Calculated properties

[PBEsol ΔSCF on r²SCAN+rVV10 geometries] bare (110) face of RuAl, surface Ru atom (bonded to 6 Al and 4 Ru, and to Br of the adsorbate; 0.1 Å above the adsorbate-free surface's top heavy atom) beside intact adsorbed HBr, adsorption density 1.00 nm⁻² (remark: its lab check passed, but had no case like this; at best metastable, as a reacted form is lower): core-level Ru 3d5/2 binding-energy shift (relative to the substrate's own line) = 0.08 eV